First-principles data

r²SCAN gives the (011) surface of HfZnAl (Imma) (remark: on the Hf side of (011), next to Hf) a dissociation barrier of adsorbed CO2 (r2SCAN) of 0.17 eV and a r2SCAN TS energy for CO2 dissociation relative to the gas-phase molecule and clean surface of -2.35 eV.
HSE gives Ba24Sn7O36(CO4) (I-4m2) an enthalpy of formation of -2.33 eV per atom.
r²SCAN predicts that a (11-20)-oriented trigonal Fe3Al2Si surface (No. 164) has an electron work function of 4.53 eV.
r²SCAN gives tetragonal CaRu2B2 (No. 139) a crystallographic density Dx of 5.65 g/cc, an E_hull (compound itself excluded from the hull) of -19 meV/atom, a cohesive energy of the solid of 5.83 eV per atom and a DOS at EF of 0.36 per eV per atom.
r²SCAN predicts that orthorhombic Lu7Ru2Te2 (No. 44) has a shear modulus G of 36 GPa and a Young's modulus of 92 GPa.
r2SCAN+rVV10 gives a (210)-oriented monoclinic Be2GeSiN4 surface (No. 7) a surface energy σ of 2.54 J/m².
r2SCAN+rVV10 predicts that cubic GeAs4Se8 (No. 216) has an elongation of the crystal's equilibrium form of 1, a flatness of the crystal's equilibrium form of 1, a Wulff area fraction of the main facet family of 66 %, an average surface energy γ_avg of the Wulff particle of 0.259 J/m², an E_form (5 nm NP) of -0.075 eV per atom and a particle sphericity from the Wulff construction of 0.94.
r2SCAN, from the Fermi surface predicts that monoclinic Fe3Co7 (No. 12) has a ⟨ωp⟩ of 7.13 eV.